Calculations on Ag at the Pt position (Ag(Pt)) (next to 2 Co, 4 Fe, 2 Ni and 4 Pt) in Ni₅Pt₅Co₂Fe₄ [Amm2, #38] (substitution level 1/10) with PET-OMat-S (machine-learned potential) yield an energy of substitution of 1.17 eV.
With hybrid DFT (HSE06), we obtain for Ru at the Rh position (Ru(Rh)) in PtRh₂Mg [P4/mmm, #123] (substitution level 1/16) an energy of substitution of 0.95 eV.
With MS-PBEl, we obtain for Sb at the Se position (Sb(Se)) (site 4 of 6) in CaAsSe₃ [P1, #1] (substitution level 1/18) (remark: doubtful: it includes the strain energy of another functional's geometry) an energy of substitution of 1.46 eV.
With DFT (r2SCAN), we obtain for Ge at the Sb position (Ge(Sb)) in Ca₃LiSbO₆ [R3̄c, #167] (substitution level 1/4) an energy of substitution of 1.35 eV.
Calculations on Mo at the Nb position (Mo(Nb)) in Pd₂Pt₅Nb [I4/mmm, #139] (substitution level 1/5) with PET-OMAD-S (machine-learned potential) yield an energy of substitution of 1.74 eV.
Calculations on Zn substituting for Au in LaYAuSi3 [Fmmm] (1 in 4) with PET-OMAD-S (machine-learned potential) yield an energy of substitution of 0.94 eV.
With DFT (r2SCAN), we obtain for Cu at the In position (Cu(In)) in alpha′-InAg₃ (substitution level 1/8) (remark: doubtful) an energy of substitution of 0.42 eV.
Calculations on P at the O position (P(O)) (4-fold site) in Bi₂AgPtO₆ [R3, #146] (substitution level 1/18) with SevenNet-l3i5 (machine-learned potential) yield an energy of substitution of 2.05 eV.
Calculations on Te at the Br position (Te(Br)) (site 2 of 2) in CaH₂PbO₂Br₂ [Cm, #8] (substitution level 1/8) with DFT (r2SCAN) yield an energy of substitution of 3.02 eV.
Calculations on Br at the O position (Br(O)) in antiperovskite SnBa₃O (substitution level 1/8) with r2SCAN+rVV10 (remark: doubtful: it includes the strain energy of another functional's geometry) yield an energy of substitution of 3.48 eV.
With hybrid DFT (HSE06), we obtain for Mn substituting for Zn in Zn2AlTe4 [P-42m] (1 in 8) (remark: doubtful: it includes the strain energy of another functional's geometry) an energy of substitution of -0.43 eV.
With PET-MAD-S 1.6 (machine-learned potential), we obtain for Pt at the Pd position (Pt(Pd)) (site 1 of 2) in CuPd₂Mg [I4/mmm, #139] (substitution level 1/16) an energy of substitution of -0.22 eV.
With rVV10, we obtain for Hf at the Sr position (Hf(Sr)) (site 1 of 2) in CuSr₂Ba [R3m, #160] (substitution level 1/14) (remark: doubtful: it includes the strain energy of another functional's geometry) an energy of substitution of 1.74 eV.
Calculations on Lu at the La position (Lu(La)) (6-fold site) in AgLa₃O₆ [P2/m, #10] (substitution level 1/12) with PET-OMat-S (machine-learned potential) yield an energy of substitution of -0.10 eV.
With DFT (r2SCAN), we obtain for Sc at the Ag position (Sc(Ag)) in Ag₂O₃ (silver sesquioxide) [Fdd2, #43] (substitution level 1/12) an energy of substitution of -8.81 eV.
Calculations on Cl substituting for Se in cinnabar-type HgSe [P3221] (1 in 12) with vdW-DF (remark: doubtful: it includes the strain energy of another functional's geometry) yield an energy of substitution of -0.36 eV.
With DFT (r2SCAN), we obtain for Pd at the Zn position (Pd(Zn)) in ZnO (zinc monoxide) [F4̄3m, #216] (substitution level 1/16) an energy of substitution of 4.52 eV.
With MS1, we obtain for Y at the Sn position (Y(Sn)) in L12 SnPd₃ [Pm3̄m, #221] (substitution level 1/8) an energy of substitution of -1.11 eV.
Calculations on P substituting for Ge in PdGeS [Pca21] (1 in 8) with SCAN+rVV10 (remark: doubtful: it includes the strain energy of another functional's geometry) yield an energy of substitution of 0.36 eV.
With r2SCAN+rVV10, we obtain for Mg at the Ca position (Mg(Ca)) (17-fold site) in CaSi₃ [I4/mmm, #139] (substitution level 1/16) an energy of substitution of 1.99 eV.
Calculations on La at the Hf position (La(Hf)) (site 1 of 2) in TaHf₄Se₁₀ [P1̄, #2] (substitution level 1/8) with HSE06+D3(BJ) (remark: doubtful: it includes the strain energy of another functional's geometry) yield an energy of substitution of -0.05 eV.
With DFT-PBEsol, we obtain for Si at the As position (Si(As)) (site 3 of 8) in ordered In₀.₆₂₅Al₀.₃₇₅As [R3m, #160] (substitution level 1/24) (remark: doubtful: it relaxed to a cell whose proportions differ from the given one's by over 8%) an energy of substitution of 1.69 eV.
With r2SCAN+SOC, we obtain for Sb at the P position (Sb(P)) in IrBaP [P2₁3, #198] (substitution level 1/16) (remark: doubtful: it includes the strain energy of another functional's geometry) an energy of substitution of 1.03 eV.
With DFT (r2SCAN), we obtain for Cd at the Ga position (Cd(Ga)) in GaRh₂CaGe [I4mm, #107] (substitution level 1/5) an energy of substitution of 1.60 eV.
With DFT-PBEsol, we obtain for Si at the P position (Si(P)) (site 2 of 2) in In₆NP₄As [R3, #146] (substitution level 1/8) an energy of substitution of 1.70 eV.
With DFT-PBEsol, we obtain for Pb at the Pt position (Pb(Pt)) (next to 6 Bi) in Bi₃Pt₂Te [P3̄, #147] (substitution level 1/12) (remark: doubtful) an energy of substitution of 1.40 eV.
Calculations on Cs substituting for Ra in RaAl2Te4 [I422] (1 in 4) with DFT-PBEsol yield an energy of substitution of 2.35 eV.
Calculations on Sr substituting for Ba (site 1 of 2) in BaTiO3 [C2221] (1 in 6) with DFT-PBEsol yield an energy of substitution of 0.12 eV.
Calculations on Sc at the Pt position (Sc(Pt)) in L12 AgPt₃ (substitution level 1/24) with PET-OMAD-S (machine-learned potential) yield an energy of substitution of -3.14 eV.
With DFT (r2SCAN), we obtain for a substitutional Sr dopant (Sr(Ti)) (11-fold site) in ω-titanium (substitution level 1/36) an energy of substitution of 3.53 eV.
With SevenNet-l3i5 (machine-learned potential), we obtain for Pb substituting for In in InAl2As3 [Pmn21] (1 in 4) an energy of substitution of 0.76 eV.
Calculations on Ag at the Rh position (Ag(Rh)) in PtRh₂Zr₅ [Fmmm, #69] (substitution level 1/8) with hybrid DFT (HSE06) yield an energy of substitution of 2.24 eV.